Simulation summary

1. monoclinic tin platinum selenide SnPtSe4 (C2/m): PET-OMat-S (machine-learned potential) (remark: doubtful: it includes the strain energy of another functional's geometry) energy of formation -0.37 eV per atom
2. orthorhombic zirconium titanium nitride ZrTi2N3 (Immm): LDA (remark: doubtful: it includes the strain energy of another functional's geometry) energy of formation -2.19 eV per atom
3. BiSbSe3 (R3m): PBE+D3 (remark: doubtful: it includes the strain energy of another functional's geometry) energy of formation -0.33 eV per atom
4. orthorhombic Cs2PbSnI4Br2 (Pmmm): SevenNet-l3i5 (machine-learned potential) energy of formation -1.17 eV per atom
5. tetragonal lead zirconium hafnium oxide Pb2ZrHfO6 (I4/m): PBEsol energy of formation -2.56 eV per atom
6. Sn4Mg3CdO8, sheet: r2SCAN (remark: doubtful: it includes the strain energy of another functional's geometry) energy of formation -1.65 eV per atom
7. tetragonal Y5Ir3 intermetallic (P4/ncc): LAK (remark: doubtful: it includes the strain energy of another functional's geometry) energy of formation -0.88 eV per atom
8. zinc-blende SiGe (F-43m): LDA energy of formation 0.01 eV per atom
9. orthorhombic indium gallium arsenide InGaAs2 (Pmc2_1): AM05 (remark: doubtful: it includes the strain energy of another functional's geometry) energy of formation -0.25 eV per atom
10. orthorhombic In3GaPSb3 (Pmm2): LDA energy of formation -0.12 eV per atom
11. Mo3Te5Se, atomically thin sheet: PET-OMat-S (machine-learned potential) energy of formation -0.34 eV per atom
12. monoclinic Y2Sc2AlIn3N8 (P2): LDA (remark: doubtful: it includes the strain energy of another functional's geometry) energy of formation -1.23 eV per atom
13. Hg2Zn2S3Se (P3m1): PBE energy of formation -0.42 eV per atom
14. 4H-silicon carbide (P6_3mc): PET-MAD-S 1.6 (machine-learned potential) energy of formation -0.34 eV per atom [experiment: formation enthalpy = -66.6 kJ/mol (4H)]
15. trigonal gallium aluminum indium nitride Ga3AlIn2N6 (P31m): PBE+D3(BJ) (remark: doubtful: it includes the strain energy of another functional's geometry) energy of formation -0.51 eV per atom
16. trigonal aluminum scandium oxide AlScO3 (P3m1), atomically thin sheet, layer number N = 1: MACE-MPA-0+D3(BJ) (machine-learned potential) energy of formation -3.23 eV per atom
17. cubic Al4Sb3As (P-43m): MACE-MPA-0 (machine-learned potential) energy of formation -0.22 eV per atom
18. hexagonal tungsten molybdenum telluride WMoTe4 (P-6m2): rev-vdW-DF2 energy of formation -0.15 eV per atom
19. Mo3Ru3Co (R3m): LDA (remark: doubtful: it includes the strain energy of another functional's geometry) energy of formation 0.18 eV per atom
20. LuZrPtAu3 (Cm): PBE energy of formation -0.86 eV per atom
21. jadeite (NaAlSi2O6): PBEsol energy of formation -2.86 eV per atom [experiment: formation enthalpy = -3030.9 kJ/mol, or -3.1413 eV/atom (jadeite, 298 K)]
22. HgZnS2O8 (Pm): PW91 energy of formation -1.32 eV per atom
23. RhSi (P21/c): RPBE (remark: doubtful: it includes the strain energy of another functional's geometry) energy of formation -0.74 eV per atom [experiment: RhSi (P213): formation enthalpy = -122.17 kJ/mol]
24. rhombohedral yttrium orthoaluminate (YAlO3) (R-3c): r2SCAN (remark: doubtful: it includes the strain energy of another functional's geometry) energy of formation -3.60 eV per atom [experiment: YAlO3 (perovskite, Pnma): formation enthalpy = -1813.4 kJ/mol, or -3.7589 eV/atom (298 K)]